Calculated properties

| Crystal | Symmetry | Case | Theory | Remark | Result |
|---|---|---|---|---|---|
| amorphous SiO2 surface with an OH density of 4.1 nm⁻² | - | etch step (*O)2SiF2 + HCl(g) → (*O)SiClF2 + *OH (HCl breaking the Si-O back bond), initial first coordination shell of one Si: F at 1.58, 1.58 Å and O at 1.59, 1.61 Å, in-plane cell area 1.45 nm² | ωB97M-V//r2SCAN+rVV10 | r2SCAN+rVV10 missed its lab check on barriers; one patch of a glass that a learned potential made; one site of one small amorphous model; the reference surface relaxed to a lower form; the surface is metastable, as it has a lower form | forward activation barrier starting from the adsorbed reactant 1.40 eV; ETS − E_separated reactants 1.09 eV; reverse barrier 0.83 eV |
| F adatom on amorphous Ta2O5 with 4.7 OH/nm² | - | coverage of 0.79 × 10¹⁴ cm⁻² | rev-vdW-DF2//r2SCAN+rVV10 | not checked against measurements; one small patch, and a learned potential made the glass; the surface is metastable, as it has a lower form | electronic adsorption energy ΔE_ads, exothermic negative -2.71 eV; adsorption energy relative to ½ F2 -1.54 eV |
| gas-phase dissociation SiHMeCl2 → SiMeCl2 + H | - | - | PBE0-D3(BJ)//ωB97X-D3(BJ) | not checked against measurements | BDE at 0 K 3.71 eV |
| Al(EtCp)Cl2 adsorbed on Al-terminated RuAl(100) | - | - | rev-vdW-DF2 | - | longest Al-Cl bond length in the adsorbate 2.35 angstrom |
| single Pb atom on freestanding pristine monolayer WS2 in the 1H phase | - | - | RPBE on r2SCAN+rVV10 geometries | not checked against measurements; assumes that the spin changes freely | energy barrier for passing through the monolayer from the landing site 8.69 eV |
| Ga(CH3)3 + N2H4 → Ga(NH2NH)(CH3)2 + CH4 (gas-phase protonolysis) | - | - | ωB97X-D3(BJ) | - | ΔS‡(298 K, 1 bar) relative to separated reactants on the singlet surface -158.9 J/(mol K); ΔZPVE from the separated reactants to the singlet TS -5.5 kJ/mol |
| hydrogen interstitial in low-density a-InGaZnO4 with a density of 5.24 g cm⁻³ | - | number of atoms: 168, sample index: 1, Fermi level: CBM, reference: ½H2 | HSE06 (relaxed in HSE06) | a learned potential made the glass; the activation energy is too high, to judge by measurements | formation plus migration energy for long-range diffusion, from the lowest-energy site, charge state +1 0.47 eV |
| zinc-blende GeSi | F-43m | C on Si's site, ordered model, neutral | HSE06 (partly with r2SCAN force constants) + T-matrix and Boltzmann transport | the same calculation in r2SCAN missed its lab check; the real, disordered material conducts heat much less well | κL at room temperature with 1 × 10¹⁷ defects/cm³ 133 W/(m K); lattice thermal conductivity (LTC) with 1 × 10^18 defects/cm^3 at room temperature 132 W/(m K); κL at room temperature with 1 × 10¹⁹ defects/cm³ 125 W/(m K); lattice thermal conductivity κL (300 K, 1e20 defects/cm³) 92.8 W/(m K); lattice thermal conductivity (LTC) with 1 × 10^21 defects/cm^3 at room temperature 47.2 W/(m K) |
| Si-N bond breaking by aqueous NH4⁺/HF2⁻ etchant in the Si nitride model cluster Si(OH)3-NHSiH3 | - | 3 additional explicit water molecules, 1 M preassociated etchant, associative pathway | ωB97M-V/C-PCM//B3LYP-D4 | this method missed its lab check | ΔG of the reactant complex vs. separated reactants (25 °C) 7.8 kJ/mol; first transition-state free energy referenced to the reactants at infinite separation (silicon–fluorine bond formation, 25 °C) 46.5 kJ/mol; free energy of intermediate 1 (adduct) at 25 °C with respect to the separated reactants 26.9 kJ/mol; relative free energy of the second transition structure (H transfer) at 25 °C, with the sum of the isolated reactants set to zero 52.3 kJ/mol; second-intermediate free energy referenced to the free reactants (adduct, 25 °C) 3.2 kJ/mol; G(product complex) − G(separated reactants) at 25 °C -23.7 kJ/mol |
| gaseous CoCl2(NH2) | - | name: amidodichlorocobalt | r2SCAN-D4//ωB97X-D3(BJ) | not checked against measurements; not a one-electron transition, so may not be a spectrum's first strong band | first VDE of the corresponding monoanion 3.22 eV |
| regular In-O bonding site near the all-amorphous interface of Al2O3 on In3GaZn2O8 | - | 1.7 Å into the amorphous In3GaZn2O8 from interface 1, total charge 0, reaction: among the atoms of In-O + HF, a step that breaks In-O, Zn-O, O-Al and O-H and forms Ga-F, In-O, In-O and O-H | HISS | one path at one site in one model; not checked against measurements | IS energy referenced to the separated reactants, neutral site and gas-phase HF 0.44 eV; EFS − E(site⁰) − E(HF, gas) -0.57 eV |
| reaction between HCl and Zn(OH)(OZn(OH)(H2O)2)(H2O)2 in water yielding ZnCl(OH)(H2O)2 and Zn(OH)2(H2O)2 | - | undissociated solutes at 1 mol L⁻¹ in pure water, no explicit solvent molecules | r2SCAN-D4/SMD//B3LYP-D4 | checked against only a few measurements | reaction Gibbs energy ΔrG at 25 °C -42.7 kJ/mol |
| N2 adsorbed on bare Ru(0001) | - | coverage 0.99 per nm², intact | vdW-DF2 | - | min. d(N–Ru), adsorbate N to surface Ru 2.05 angstrom |
| clean Si(111)-2×2 with adatoms | - | band of the symmetric Si-H stretch of SiH3 bonded to Si (2 modes per cell) at the reacting site after the step Si2H6(g) → SiH3* + SiH3* (at an adatom and the nearest rest atom (bare Si and bare Si)), cell area 1.5 nm² | r2SCAN+rVV10 | the product may have lower forms | harmonic wavenumber of the lowest mode in the band 2188 cm^-1; ω_harm (highest mode of the band) 2199 cm^-1 |
| amorphous In-Zn oxide (In:Zn = 1:2) | - | O atom (bonded to 1 In and 3 Zn at 1.91 to 2.09 Å), defect-free, quenched sample 2 | DFT (r2SCAN) | such values missed their lab check; a learned potential made the glass | ¹⁷O quadrupole coupling C_Q (eQV_zz/h) 2.38 MHz; EFG tensor asymmetry 0.24 |
| transition state of the gas-phase reaction Si(CH3)3(N(CH3)2) + cyclo[NHSiH2NHSiH2] → Si(CH3)3(NHSiH2NHSiH2N(CH3)2) | - | singlet path; second reactant: a molecular model of a silazane ring of two Si; surface modeled: silicon nitride | ωB97X-D3(BJ) | - | magnitude of the imaginary wavenumber 81 cm^-1; q_Hirshfeld (first reactant fragment) 0.11 e |
| AlH2Br on Al-terminated γ-TiAl(110) | - | - | optB88-vdW//rev-vdW-DF2 | the same calculation in rev-vdW-DF2 missed its lab check; a bond is so stretched that an adsorbate may be little more than its pieces | adsorbate binding energy (negative = attractive) -2.10 eV; formation energy relative to Al(s), HBr(g) and H2(g) -2.48 eV |
| free pair of neutral sodium and platinum atoms | - | lowest-energy electronic solution found, vs. two non-interacting atoms | scalar-relativistic Hartree-Fock | not checked against measurements; lacks spin-orbit coupling, which matters here | V(r = 1.5 Å) 11.52 eV; V(r = 1.6 Å) 7.648 eV; V(r = 1.8 Å) 3.388 eV; V(r = 2 Å) 1.142 eV; V(r = 2.2 Å) -0.099 eV |
| 5-layer stack of WSe2 in AbA CaC AbA CaC AcA stacking | - | sites labeled bottom to top, uppercase for anions and lowercase for cations | DFT (LDA) | not checked against measurements | VBM energy with the top-side vacuum level set to zero -5.036 eV; conduction band minimum relative to the top vacuum level -4.069 eV |
| Re2Al | I4/mmm, No. 139 | v_{Re} defect | r2SCAN + transition-state theory with an assumed prefactor | this method missed its lab check on diffusion in compounds; the path's top is no true saddle, so the barrier is a little low | log10 D_defect (cm²/s) at 300 °C, in-plane (⊥ c) -21.1 |
| dissociation of adsorbed HCl into Cl* and H* on Rh(111) at a Cl precoverage of 7.0 nm⁻² | - | surface cell area 1.01 nm² | harmonic transition-state theory on RPBE//rev-vdW-DF2 | any barrier to entering the layer is left out | log10 of the reactive sticking coefficient at 300 °C, neglecting site blocking by the layer -9.5 |
| copper | Fm-3m, No. 225 | large monolayer island on the (100) surface, unreconstructed, Wulff construction at 0 K using steps along [010] and [011] | LDA on rescaled PBEsol geometries | the same calculation in r2SCAN+rVV10 missed its lab check | island shape anisotropy (largest width over smallest width) 1.37; relative contribution of step edges parallel to [010] to the island perimeter 4 %; relative contribution of step edges parallel to [011] to the island perimeter 96 % |
| isolated slab with 6 metal-atom layers built from bulk P21/c ZrO2 in the (001) orientation | - | H2O adsorbed on both faces, 3 per 27 Å² on each | HSE06 on r2SCAN+rVV10 geometries | this method missed its lab check; some molecules are loosely bound and turn easily; sensitive to the arrangement of H; the k-mesh can miss a band edge | E_vac − E_VBM(bulk) on the side with the higher vacuum level 7.83 eV; bulk-based ionization potential (IP) of the surface with lower E_vac 6.83 eV |
| gaseous Ge2H6 | - | - | PBE0-D3(BJ) | - | distance from the central Ge to the ligand H atom 1.528 angstrom; Ge-Ge distance (centre to ligand) 2.407 Å; intrinsic atomic orbital (IAO) charge of the central Ge atom 0.21 e; atoms-in-molecules (AIM) charge of the central Ge atom 1.01 e |